{"formula": "second intermediate in the aqueous oxidation of the In-P bond of In(OH)2(H2O)-PH2 (a cluster model of InP) by H2O2", "case": "4 further explicit waters, etchant at 1 mol/L, multistep oxidation; at this point: with the bond whole and no new group other than water on the metal after the oxidant has split", "xc": "ωB97M-V/SMD//B3LYP-D4", "Wiberg bond index (WBI) for the In-P bond to the departing group": 0.51, "partial charge on the central In from IAO population analysis [e]": 1.45, "partial charge on the leaving phosphorus from intrinsic atomic orbital analysis [e]": 0.75}